{"compound": "NdTbO3", "space_group": "P3m1, trigonal", "system": "compare: mixture", "method": "LDA", "remark": "4f levels left out", "calculated E_g (LDA) [eV]": 3.93}
{"compound": "ordered Rb1.5Na0.5Pb2O3", "space_group": "R3, rhombohedral", "system": "compare: mixture", "method": "LDA", "calculated E_g (LDA) [eV]": 1.56}
{"compound": "CaBeGe", "space_group": "P4/nmm, tetragonal", "system": "compare: mixture", "method": "LDA", "calculated E_g (LDA) [eV]": 0.00}
{"compound": "SrPtGe", "space_group": "Pnma, orthorhombic", "system": "compare: structure", "method": "LDA", "calculated E_g (LDA) [eV]": 0.00}
{"compound": "SrCu2O2", "space_group": "I41/amd, tetragonal", "system": "compare: mixture", "experimental value": "band gap 3.3 eV (tetragonal, direct)", "method": "LDA", "calculated E_g (LDA) [eV]": 1.69}
{"compound": "MgAuIn", "space_group": "F-43m, cubic", "system": "compare: mixture", "method": "LDA", "calculated E_g (LDA) [eV]": 0.00}
{"compound": "RbZrCl5", "space_group": "C2/m, monoclinic", "system": "compare: mixture", "method": "LDA", "calculated E_g (LDA) [eV]": 2.64}
{"compound": "LaB3O6", "space_group": "C2/c, monoclinic", "system": "compare: structure", "method": "LDA", "calculated E_g (LDA) [eV]": 4.97}